First-principles data

According to r2SCAN, an O_i[0] center in rhombohedral Na2AgSbCl6 (R3, No. 146) (40 atoms per supercell) has a largest displacement of a host atom of 0.739 Å.